formula  symmetry  system  expt.  theory  remark  result
Zr2N2Te  P63/mmc  -  -  LDA  doubtful: it includes the strain energy of another functional's geometry  E_form -1.89 eV/atom
SrS  P6_3/mmc  -  SrS (NaCl type, Fm-3m): density = 3.7 g/cm³  HSE06  -  length of lattice vector a 4.160 Å; length of lattice vector c 7.348 Å; mass per unit volume 3.608 g/cm^3; average nearest-neighbour interatomic distance 3.024 Å; avg. distance from Sr to its 6 NNs 3.024 Å
Ti3Pd2  P4/mmm  (101) slab, 11.2 Å slab  -  PBEsol  -  surface formation energy 2.26 J/m²
Hf3S4SeTe  Cm  -  -  PET-OMat-S (machine-learned potential)  doubtful: it includes the strain energy of another functional's geometry  E_form -1.41 eV/atom
Si6CGe5  P1  neutral antisite carbon on the germanium sublattice (site 3 of 3), 36-atom simulation cell, with respect to the elemental phases  -  r2SCAN  -  formation energy E_f 1.16 eV
LaIrIn2  Cmcm  (010) slab, 15.3 Å slab  -  rev-vdW-DF2  -  WF 3.32 eV
YLuBi2O8  C2  -  -  HSE06  -  bulk modulus B_0 143 GPa
CoCu5Al  I4mm  -  -  LDA  -  computed energy gap 0.00 eV
TiTa2W8  -  (001) slab, thickness ≈ 14 Å, indices referred to the ordered cell  -  HSE06  -  computed energy gap 0.00 eV
ordered WS1.5Te0.5  Cm  two-dimensional structure, 2L  -  HSE06+D3(BJ)  doubtful  IP 6.16 eV
Ta3W5  Im-3m  zirconium dopant on a tantalum site, 1 of 12 replaced  -  HSE06  -  energy of substitution 1.16 eV
MgLaPt4Al2  R-3m  neutral antisite lanthanum on the magnesium sublattice, 32-atom simulation cell, with respect to the elemental phases  -  r2SCAN+SOC  -  formation energy E_f 2.55 eV
La4RhIn  C2/c  (001) slab, 5.6 Å slab  -  r2SCAN  -  WF 2.57 eV
In2GaAs2Sb  C2/m  -  -  r2SCAN  -  density of states within about 0.4 eV of the Fermi energy 0.442 states/eV per atom
TaWMo2C4  P3m1  phosphorus dopant on a carbon site (next to 3 Ta and 3 W), 1 of 16 replaced  -  r2SCAN+rVV10  -  density of states within about 0.4 eV of the Fermi energy 0.305 states/eV per atom
BaAu3Si  I4mm  -  -  vdW-DF-C09  -  density of states within about 0.4 eV of the Fermi energy 0.411 states/eV per atom
Ti5Ge  Cmmm  (100) slab, 3.9 Å slab  -  HSE06  doubtful: it includes the strain energy of another functional's geometry  surface formation energy 1.77 J/m²
SrPdTe  I41md  -  -  HSE06  -  computed direct band gap 0.970 eV; hole effective mass (harmonic mean over directions) 0.402 m_0
Nb2CrRuN2  P4mm  neutral antisite ruthenium on the chromium sublattice, 24 atoms/cell  -  PBEsol  -  density of states within about 0.4 eV of the Fermi energy 0.698 states/eV per atom
AgCd2AlSe4  I-42m  -  -  r2SCAN  -  computed energy gap 1.30 eV
Ta4Al5  I4/mmm  neutral Al vacancy (next to 8 Al and 4 Ta), 27-atom cell, Ta-rich  -  PBEsol  -  formation energy E_f 1.49 eV
FeIr3Rh12  P4/mmm  -  -  MACE-MPA-0 (machine-learned potential)  -  E_form -0.02 eV/atom
Sr4PSbI2  P2/m  -  -  PET-MAD-S 1.6 (machine-learned potential)  -  Hill-averaged shear modulus G_H 16.68 GPa; E_Hill 41.44 GPa; Poisson's ratio (Voigt–Reuss–Hill average) 0.242; polycrystalline P-wave velocity 3.413 km s⁻¹; S-wave velocity of the polycrystalline material 1.990 km s⁻¹; Debye characteristic temperature from elastic data 196.7 K
ordered Cd0.25Hg0.75S0.5Te0.5  R3m  (11-20) slab, 4.4 Å slab  -  LDA  doubtful: it includes the strain energy of another functional's geometry  surface formation energy 0.22 J/m²
HfFe5  F-43m  -  -  HSE12s  -  computed energy gap 0.00 eV
YAlO3  Pnma  (001) surface, 10.3 Å film  -  BEEF-vdW  -  CBM depth below vacuum 2.82 eV
Ti6CoNi2Pd3  Cmmm  -  -  optB86b-vdW  doubtful: it includes the strain energy of another functional's geometry  mixing energy relative to Ti2CoPd and Ti2NiPd in the P4/mmm structure 2.426 meV per atom
Pb4SnSe5  C2/m  -  -  HSE06  -  closest atom–atom distance 3.029 Å
LaScO2  C2/m  -  -  r2SCAN  -  volume 19.5 Å3/atom
CoI3  R-3  -  -  HSE12s  -  computed direct band gap 1.924 eV
BiGaSe3  P2_1/m  (010) slab, 7.8 Å slab  -  HSE06  doubtful: the cells may differ in a second way, such as a distortion that only some of them made, so their differences needn't come from the stated change  IP 5.82 eV
ordered Hf0.75Ti0.25Se1.5Te0.5  P2/m  sulfur dopant on a tellurium site, 1 of 4 replaced  -  HSE12s  doubtful: the cells may differ in a second way, such as a distortion that only some of them made, so their differences needn't come from the stated change  density of states within about 0.4 eV of the Fermi energy 0.110 states/eV per atom